With r2SCAN + spin-orbit coupling, we obtain for LuNaPo2 (R-3m) a r2SCAN gap with the coupling of 0.52 eV.
Calculations on BaO6TeZr (P-31c) with r2SCAN + spin-orbit coupling yield a r2SCAN gap with the coupling of 3.51 eV.
With r2SCAN + spin-orbit coupling, we obtain for AgScSe2 (P2_12_12_1) a r2SCAN gap with the coupling of 1.08 eV.
With r2SCAN + spin-orbit coupling, we obtain for C9H13NO4 (P21) a r2SCAN gap with the coupling of 4.29 eV.
With r2SCAN + spin-orbit coupling, we obtain for C18H34MgN4O14 (P-1) a r2SCAN gap with the coupling of 3.36 eV.
Calculations on BrF2GeRb (P2_1/m) with r2SCAN + spin-orbit coupling yield a r2SCAN gap with the coupling of 4.07 eV.
With r2SCAN + spin-orbit coupling, we obtain for Sr6Te3Se2S (C2/m) a r2SCAN gap with the coupling of 1.88 eV.
With r2SCAN + spin-orbit coupling, we obtain for RbLiScF5 (C2/c) a r2SCAN gap with the coupling of 7.29 eV.
Calculations on BeCl3Rb (C2/m) with r2SCAN + spin-orbit coupling yield a r2SCAN gap with the coupling of 6.62 eV.
Calculations on CoH4C6O3 (P-1) with r2SCAN + spin-orbit coupling yield a r2SCAN gap with the coupling of 3.00 eV.
Calculations on AgNaS3Zr (P2_1/m) with r2SCAN + spin-orbit coupling yield a r2SCAN gap with the coupling of 1.55 eV.
Calculations on BaH4I2O10·2H2O (C2/c) with r2SCAN + spin-orbit coupling yield a r2SCAN gap with the coupling of 2.94 eV.
Calculations on CaO5TeZn (C2/c) with r2SCAN + spin-orbit coupling yield a r2SCAN gap with the coupling of 2.65 eV.
With r2SCAN + spin-orbit coupling, we obtain for CaGa2Te4 (I422) a r2SCAN gap with the coupling of 0.27 eV.
With r2SCAN + spin-orbit coupling, we obtain for Bi2Po2Se (R-3m) a r2SCAN gap with the coupling of 0.00 eV.
Calculations on SiO2 (Cmc21) with r2SCAN + spin-orbit coupling yield a r2SCAN gap with the coupling of 6.48 eV. In experiments on SiO2 (phase not stated), the band gap is 9.0 eV (indirect).